DFT results

PrNi₂As₂ (space group I4/mmm, #139) by a learned potential, at 300 K with vibrations, on a structure that the potential relaxed and DFT didn't -> volume at 300 K from a machine-learned potential including vibrational effects 16.56 Å^3/atom
Mg2Ir5BeB2 (space group P4/mbm) by a learned potential, at 300 K with vibrations, on a structure that the potential relaxed and DFT didn't -> volume at 300 K from a machine-learned potential including vibrational effects 12.17 Å^3/atom
filled skutterudite BaOs₄Sb₁₂ by a learned potential, at 300 K with vibrations, on a structure that the potential relaxed and DFT didn't -> volume at 300 K from a machine-learned potential including vibrational effects 24.13 Å^3/atom
PrPd₂Hg₄Tl₃ (space group I4̄m2, #119) by a learned potential, at 300 K with vibrations, on a structure that the potential relaxed and DFT didn't -> volume at 300 K from a machine-learned potential including vibrational effects 23.41 Å^3/atom
LaTcSi₂ (space group Cmcm, #63) by a learned potential, at 300 K with vibrations, on a structure that the potential relaxed and DFT didn't -> volume at 300 K from a machine-learned potential including vibrational effects 19.36 Å^3/atom
TiCuGa2 (space group P4/mmm) by a learned potential, at 300 K with vibrations, on a structure that the potential relaxed and DFT didn't -> volume at 300 K from a machine-learned potential including vibrational effects 14.60 Å^3/atom
BaSrPb (space group Pnma, #62) by a learned potential, at 300 K with vibrations, on a structure that the potential relaxed and DFT didn't -> volume at 300 K from a machine-learned potential including vibrational effects 41.27 Å^3/atom
Hf3Ir2Si3 (space group Cmcm) by a learned potential, at 300 K with vibrations, on a structure that the potential relaxed and DFT didn't -> volume at 300 K from a machine-learned potential including vibrational effects 16.22 Å^3/atom